Computed values

* Ba4SbP [Cmcm]: PBEsol (remark: doubtful: the cell and its end members may not have kept one structure) ΔH$_{mix}$ relative to Ba$_2$Sb (I4/mmm) and Ba$_2$P (I4/mmm) 27.06 meV/atom